Simulation summary

Task: estimate the r2SCAN result for an O vacancy with 2 added H atoms near the amorphous Al<sub>2</sub>O<sub>3</sub>/bixbyite In<sub>2</sub>O<sub>3</sub>(001) interface (located in bixbyite-type In<sub>2</sub>O<sub>3</sub> at a distance of 0.0 Å from interface 1) (remark: one site in one model; shallow levels aren't counted; the passivant doesn't stay bonded at the defect; a nearby site is lower; a lower state of another sort isn't counted; its depth differs with its charge).
Answer: ground-state defect charge q for ε<sub>F</sub> at the valence-band maximum of In<sub>2</sub>O<sub>3</sub> (bixbyite) 4 e and energetically favoured charge state with the Fermi level at the CB edge of bixbyite-phase In<sub>2</sub>O<sub>3</sub> 2 e